Simulation summary

At the r²SCAN level, hydrogen interstitial (H_i) in amorphous InGaZnO4 (charge -1, as a hydroxyl whose O is bonded to Ga at 1.92 Å, Zn at 1.98 Å, with the next O 1.71 Å from H) (remark: a learned potential made the glass; this method's wavenumbers just missed their lab check) shows an O-H stretching mode frequency (harmonic) of 3321 1/cm, a length of the O–H bond of 0.983 Å and a H Bader charge of 0.61 e.